{"formula": "orthorhombic NiCoSi₂", "sg": "Pmn2₁", "xc": "MACE-MPA-0 (machine-learned potential)", "formation energy [eV per atom]": -0.5}
{"formula": "rhombohedral TiCdAs₂", "sg": "R3m", "xc": "LAK", "remark": "doubtful: it includes the strain energy of another functional's geometry", "formation energy [eV per atom]": -0.3}
{"formula": "rhombohedral ordered In₀.₈₇₅Ga₀.₁₂₅As₀.₁₂₅Sb₀.₈₇₅", "sg": "R3m", "xc": "PET-OMat-S (machine-learned potential)", "formation energy [eV per atom]": -0.1}
{"formula": "orthorhombic ordered NiGe₀.₅Si₀.₅", "sg": "Pmn2₁", "xc": "LDA", "remark": "doubtful: it includes the strain energy of another functional's geometry", "formation energy [eV per atom]": -0.5}
{"formula": "trigonal AlB₃N₃As", "sg": "P3m1", "xc": "LDA", "remark": "doubtful: it includes the strain energy of another functional's geometry", "formation energy [eV per atom]": -0.4}
{"formula": "rhombohedral ordered In₀.₂₅Ga₀.₅Al₀.₂₅Sb", "sg": "R3m", "xc": "r²SCAN+rVV10", "remark": "doubtful: it includes the strain energy of another functional's geometry", "formation energy [eV per atom]": -0.2}
{"formula": "tetragonal CuBa₂TeSe₆", "sg": "I4/m", "xc": "LAK", "remark": "doubtful: it includes the strain energy of another functional's geometry", "formation energy [eV per atom]": -0.9}
{"formula": "Li2Cu2SeTe", "sg": "P4mm", "xc": "PET-OMAD-S (machine-learned potential)", "formation energy [eV per atom]": -0.6}
{"formula": "monoclinic Sn₆S₃SeTe₂", "sg": "C2/m", "xc": "PBEsol", "remark": "doubtful: it includes the strain energy of another functional's geometry", "formation energy [eV per atom]": -0.4}
{"formula": "tetragonal BaNa₄S₂Cl₂", "sg": "P4/mmm", "xc": "SCAN", "remark": "doubtful: it includes the strain energy of another functional's geometry", "formation energy [eV per atom]": -1.7}
{"formula": "rhombohedral Al₂GaGdO₆", "sg": "R3", "xc": "MACE-MPA-0+D3(BJ) (machine-learned potential)", "formation energy [eV per atom]": -3.0}
{"formula": "VAsF", "sg": "Cmmm", "xc": "PBEsol", "formation energy [eV per atom]": -1.2}
{"formula": "trigonal ordered Hg₀.₅Zn₀.₅S₀.₅Se₀.₅", "sg": "P3m1", "xc": "r2SCAN", "remark": "doubtful: it includes the strain energy of another functional's geometry", "formation energy [eV per atom]": -0.6}
{"formula": "rhombohedral AgSbTe₂ (silver antimony telluride)", "sg": "R-3m", "xc": "LDA", "remark": "doubtful: it includes the strain energy of another functional's geometry", "formation energy [eV per atom]": -0.1, "experiment": "AgSbTe2 (Fm-3m): formation enthalpy = -44.5 kJ/mol (298 K, EMF)"}
{"formula": "monoclinic Ta₂WGe₂Si₄", "sg": "C2", "xc": "MACE-MPA-0 (machine-learned potential)", "formation energy [eV per atom]": -0.3}
{"formula": "rhombohedral TaZrSi₂", "sg": "R-3m", "xc": "r2SCAN", "remark": "doubtful: it includes the strain energy of another functional's geometry", "formation energy [eV per atom]": -0.4}